Computed values

Compound & Space group & Functional & Result & experiment \\
\hline
Cs2(NO3)(N3) & No. 4 & r²SCAN+rVV10 & density 3.66 g/cm³; energy above competing phases 42 meV/atom; cohesive energy 4.00 eV/atom & - \\
ZnBeSe2 (zinc beryllium selenide) & No. 160 & r²SCAN+rVV10 & density 4.89 g/cm³; energy above competing phases 40 meV/atom; cohesive energy 3.59 eV/atom & - \\
orthorhombic CaSnO3 & - & DFT (r2SCAN) & density 5.55 g/cm³; energy above competing phases -24 meV/atom; cohesive energy 5.27 eV/atom & density 5.572 g/cm³ (perovskite type, X-ray cell volume) \\
PtGeTe & No. 198 & r²SCAN+rVV10 & density 10.63 g/cm³; cohesive energy 4.69 eV/atom & - \\
Ge2As2Te5 & No. 156 & rev-vdW-DF2 & density 6.18 g/cm³; energy above competing phases 3 meV/atom & Ge2As2Te5 (trigonal, P-3m1): density 6.3 g/cm³ (X-ray density) \\
SrRh2Sb2 (strontium rhodium antimonide) & No. 129 & DFT (r2SCAN) & density 8.06 g/cm³; energy above competing phases -25 meV/atom; cohesive energy 4.34 eV/atom; states at Fermi level 0.50 per eV per atom & - \\
SiPOF5 & No. 11 & r²SCAN+rVV10 & density 2.26 g/cm³; energy above competing phases 77 meV/atom; cohesive energy 4.80 eV/atom & - \\
Ag2Sn2Ge3P6 & No. 121 & r²SCAN+rVV10 & density 5.09 g/cm³; energy above competing phases 38 meV/atom; cohesive energy 3.62 eV/atom & - \\
HfMn2Si2 (hafnium manganese silicide) & No. 139 & DFT (r2SCAN) & density 8.04 g/cm³; energy above competing phases 15 meV/atom; cohesive energy 5.00 eV/atom; states at Fermi level 0.39 per eV per atom & - \\
Ag2AuGe2Si3P6 & I-42m & DFT (r2SCAN) & density 5.19 g/cm³; energy above competing phases 6 meV/atom; cohesive energy 3.82 eV/atom & - \\
MgGa2Se2S2 & No. 5 & DFT (r2SCAN) & density 3.83 g/cm³; energy above competing phases 25 meV/atom; cohesive energy 3.63 eV/atom & - \\
AgUS3 (silver uranium sulfide) & No. 148 & DFT (r2SCAN) & density 6.17 g/cm³; energy above competing phases 26 meV/atom; cohesive energy 4.57 eV/atom & - \\